First-principles data

Task: estimate the PET-OMat-S (machine-learned potential) result for Fe6AlSi5 (Immm) (remark: without LO-TO splitting).
Answer: highest Γ-point phonon frequency 410 1/cm

Q: What does PBEsol give for Y$_{2}$Sb (I4/mmm, tetragonal) (remark: without LO-TO splitting)?
A: The highest Γ-point phonon frequency is 178 1/cm.

Task: estimate the PET-OMAD-S (machine-learned potential) result for Ag3CuIn3 (P63/mmc) (remark: without LO-TO splitting).
Answer: highest Γ-point phonon frequency 187 1/cm

Q: What does PBEsol give for Hf$_{2}$TiCrC$_{4}$ (C2/m, monoclinic) (remark: without LO-TO splitting)?
A: The highest Γ-point phonon frequency is 704 1/cm.

Task: estimate the MACE-MPA-0 (machine-learned potential) result for Au6Cu5 (Immm) (remark: without LO-TO splitting).
Answer: highest Γ-point phonon frequency 188 1/cm

Task: estimate the PET-OMAD-S (machine-learned potential) result for ordered Mg$_{0.5}$Hg$_{0.5}$Te (I-42d, tetragonal) (remark: without LO-TO splitting).
Answer: highest Γ-point phonon frequency 246 1/cm

Task: estimate the EAM (force field) result for Ti$_{6}$MoCo$_{5}$ (Immm, orthorhombic) (remark: without LO-TO splitting).
Answer: highest Γ-point phonon frequency 298 1/cm

Q: What does PBEsol give for SrMg$_{2}$Ag (Cmcm, orthorhombic) (remark: without LO-TO splitting)?
A: The highest Γ-point phonon frequency is 216 1/cm.

Q: What does PBEsol give for Ti$_{6}$CoCu$_{5}$ (C2/m, monoclinic) (remark: without LO-TO splitting)?
A: The highest Γ-point phonon frequency is 279 1/cm.

Q: What does PBEsol give for Sc$_{4}$CNO$_{2}$ (I4/mmm, tetragonal) (remark: without LO-TO splitting)?
A: The highest Γ-point phonon frequency is 562 1/cm.

Q: What does PBEsol give for LaY$_{2}$Cu (P4/mmm, tetragonal) (remark: without LO-TO splitting)?
A: The highest Γ-point phonon frequency is 133 1/cm.

Q: What does PBEsol give for W$_{2}$Rh$_{3}$Zn (P4/mmm, tetragonal) (remark: without LO-TO splitting)?
A: The highest Γ-point phonon frequency is 239 1/cm.